[DFT-LDA] alpha-gallia, (0001) face, 4.5 Å thin film: electron affinity (EA) = 4.35 eV [lab value: Ga2O3 (β): electron affinity 4 eV (bulk)]
[DFT (PBEsol)] trigonal Ga3PAsSb in P3m1, no. 156, (11-20) face, 8.1 Å thin film: electron affinity (EA) = 4.07 eV